DFT results

1. RhSO4F (P-1, #2), for T = 600 K: r2SCAN lattice thermal conductivity within one 100 nm grain (a) 2.2 W/(m K), lattice thermal conductivity within one 100 nm grain (b) 2.8 W/(m K), lattice thermal conductivity within one 100 nm grain (c) 2.3 W/(m K)
2. bismuth gallium oxide (Bi3GaO6) (Cmc21, #36): r2SCAN (remark: signs depend on the cell's orientation) second-harmonic coefficient (d31) 5.70 pm/V, second-harmonic coefficient (d32) 5.48 pm/V, second-harmonic coefficient (d33) -1.30 pm/V
3. ZnBa2TeO6 (Fm-3m, #225): r2SCAN band edge's slope at 300 K (valence edge at a fixed lattice) 0.40 meV/K, band edge's zero point shift (valence edge at a fixed lattice) 229 meV, band edge's shift at 300 K (valence edge at a fixed lattice) 294 meV
4. lithium bismuth fluoride (LiBiF4) (I41/a, #88), for T = 300 K: r2SCAN lattice thermal conductivity (a) 2.0 W/(m K), lattice thermal conductivity (b) 2.0 W/(m K), lattice thermal conductivity (c) 2.3 W/(m K)
5. La2Hf2O5Se2 (I4/mmm): r2SCAN nearest neighbours (Hf–O) 1.93 Å, nearest neighbours (La–O) 2.60 Å, nearest neighbours (La–Se) 3.04 Å
6. Na2Mn(SO4)2·2H2O (P21/c): r²SCAN+U and HSE06 strongest infrared line 3304 cm-1, strongest infrared line's intensity 4327 km/mol, total infrared intensity 15997 km/mol, highest polar longitudinal frequency 3403 cm-1
7. hafnium silicide (Hf5Si3) (P63/mcm, #193): r2SCAN plasma energy 3.0 eV, root mean square Fermi speed 0.43 ×10⁶ m/s, coupling weighted logarithmic mean phonon energy 16 meV, coupling weighted root mean square phonon energy 20 meV, lambda times mean square phonon energy 110 meV², phonon energy below which half of lambda lies 14 meV
8. KAs4O6Cl (P6/mmm, #191), mobile electrons: r²SCAN + spin-orbit coupling Seebeck coefficient at 300 K (doping 1e+18 per cm³) -588 μV/K, Seebeck coefficient at 300 K (doping 1e+19 per cm³) -391 μV/K, Seebeck coefficient at 300 K (doping 1e+20 per cm³) -206 μV/K, Seebeck coefficient at 300 K (doping 1e+21 per cm³) -84 μV/K